zinc-blende AlP in F-43m, (1 0 0) slab, outermost layer half a plane of Al, subsurface P
functional: r2SCAN
surface energy per unit area: 1.5 J m-2

antifluorite Li2Se in Fm-3m, (1 1 0) slab, outermost layer Li2Se, subsurface Li2Se
functional: r2SCAN
surface energy per unit area: 0.5 J m-2

YAu2GaAl in P4/nmm, (1 1 2) slab, outermost layer AuGa, subsurface Y2Au2Al2
functional: r2SCAN
surface energy per unit area: 1.1 J m-2

ScAuGe in P63mc, (10-10) surface, ending in half a plane of Sc over AuGe
functional: r2SCAN
surface energy per unit area: 1.5 J m-2

Y2MnS4 in Cmc21, (0 1 0) slab, outermost layer S, subsurface S and Y
functional: r2SCAN
surface energy per unit area: 1.0 J m-2

BaGa4 in I4/mmm, (0 0 1) slab, outermost layer half a plane of Ba, subsurface Ga
functional: r2SCAN
surface energy per unit area: 0.9 J m-2

fergusonite LuTaO4 in C2/c, (0 1 0) slab, outermost layer 2 O, subsurface Lu
functional: r2SCAN
surface energy per unit area: 0.8 J m-2

PtPb3Bi in P42/mnm, (1 0 0) slab, outermost layer Pb, subsurface Bi and Pb
functional: r2SCAN+rVV10
surface energy per unit area: 0.6 J m-2

LaMgSi2 in I41/amd, (101) surface, ending in La over Mg, La and Si
functional: r2SCAN
surface energy per unit area: 1.2 J m-2

Ba2YInTe5 in Cmc21, (1 0 0) slab, outermost layer Ba2YInTe5, subsurface Ba2YInTe5
functional: r2SCAN+rVV10
surface energy per unit area: 0.7 J m-2

marcasite-type CoSe2, (0 1 0) slab, outermost layer Se, subsurface Co
functional: r2SCAN
surface energy per unit area: 0.6 J m-2

BaNi2Ge2 in I4/mmm, (0 0 1) slab, outermost layer half a plane of Ba, subsurface Ge
functional: r2SCAN
surface energy per unit area: 0.8 J m-2

Zr2Pd2GaBi in I-42d, (0 0 1) slab, outermost layer half a plane of Pd, subsurface Zr
functional: r2SCAN
surface energy per unit area: 1.6 J m-2

Nb2RhPt in I4/mmm, (1 1 2) slab, outermost layer Nb2RhPt, subsurface Nb2RhPt
functional: r2SCAN
surface energy per unit area: 2.4 J m-2

ScPtZn2 in Pmmn, (021) surface, ending in PtZn over ScZn
functional: r2SCAN
surface energy per unit area: 1.3 J m-2

Co3Cr4(PO4)6 in P-1, (0 1 0) slab, outermost layer CrO3, subsurface P
functional: r2SCAN+U
surface energy per unit area: 1.0 J m-2

LiSrBi in Pnma, (0 0 1) slab, outermost layer Sr, subsurface Bi
functional: r2SCAN+rVV10
surface energy per unit area: 0.8 J m-2

CuAuSeS3 in P21/m, (1 0 -2) slab, outermost layer half a plane of Se2S4, subsurface S
functional: r2SCAN
surface energy per unit area: 0.2 J m-2

Y3VO5(OH)3 in P21/m, (10-1) surface, ending in Y over O3H2
functional: r2SCAN+U
surface energy per unit area: 0.9 J m-2

Ba2CrO4 in Pnma, (0 0 1) slab, outermost layer Ba, subsurface 2 O
functional: r2SCAN+U
surface energy per unit area: 0.6 J m-2

Y2Ru3Ir in P63/mmc, (10-10) slab, outermost layer Y2Ru, subsurface 2 Ru
functional: r2SCAN
surface energy per unit area: 2.1 J m-2

K2SeBr6 in P4/mnc, (1 0 0) slab, outermost layer half a plane of Br, subsurface half a plane of Br and K2SeBr2
functional: r2SCAN+rVV10
surface energy per unit area: 0.2 J m-2

NdAuIn in P-62m, (10-10) slab, outermost layer half a plane of NdAuIn, subsurface In
functional: r2SCAN
surface energy per unit area: 1.2 J m-2

Hg2GeO4 in Fddd, (1 0 0) slab, outermost layer 2 O, subsurface Hg2Ge
functional: r2SCAN
surface energy per unit area: 0.7 J m-2